Computed values

At the PBEsol level, MgScZr2N (P4/mmm) shows a density of states within about 0.2 eV of the Fermi level of 0.479 states/eV per atom, a shear modulus (Hill average) of 81.63 GPa, a Young's modulus (Hill average) of 200.3 GPa, an elastic constant C11 of 256.2 GPa, an elastic constant C12 of 73.85 GPa and an elastic constant C13 of 61.21 GPa.

According to optB88-vdW, ZnRuGa (Cmcm) has a density of states within about 0.2 eV of the Fermi level of 0.454 states/eV per atom.

According to PBEsol, YCoC2 (Amm2) has a density of states within about 0.2 eV of the Fermi level of 0.394 states/eV per atom, a mean Fermi velocity of 2.371 10⁵ m/s, a shear modulus (Hill average) of 104.0 GPa, a Young's modulus (Hill average) of 262.1 GPa, a Poisson's ratio (Hill average) of 0.261 and a longitudinal speed of sound in a polycrystal of 7.245 km/s.

According to PBEsol, BeAg2SnTe4 (I-42m) (+2.25% shear deformation between [100] and [001]) has a density of states within about 0.2 eV of the Fermi level of 0.200 states/eV per atom, an energy relative to the unstrained cell of 1.058 meV/atom and a shear stress of 0.510 GPa.

According to r²SCAN+rVV10, ordered HfSSe0.5Te0.5 (P3m1) has a density of states within about 0.2 eV of the Fermi level of 0.168 states/eV per atom.

At the r²SCAN level, Au2ZnSnTe4 (I-42m) shows a density of states within about 0.2 eV of the Fermi level of 0.120 states/eV per atom.

At the BEEF-vdW level, Ti2AlN (R3m) shows a density of states within about 0.2 eV of the Fermi level of 0.482 states/eV per atom, a mean Fermi velocity of 3.434 10⁵ m/s, a Drude plasma energy (mean over directions) of 3.650 eV, a Drude plasma energy (in the basal plane) of 4.033 eV, a Drude plasma energy (along c) of 2.727 eV and a resistivity times mean free path, ρλ (mean over directions) of 14.57 10⁻¹⁶ Ω m².

According to r²SCAN, LaCu2Ga3 (P6/mmm) has a density of states within about 0.2 eV of the Fermi level of 0.280 states/eV per atom, a Drude plasma energy (mean over directions) of 5.190 eV, a Drude plasma energy (in the basal plane) of 5.298 eV, a Drude plasma energy (along c) of 4.966 eV, a resistivity times mean free path, ρλ (mean over directions) of 14.65 10⁻¹⁶ Ω m² and a resistivity times mean free path, ρλ (in the basal plane) of 13.96 10⁻¹⁶ Ω m².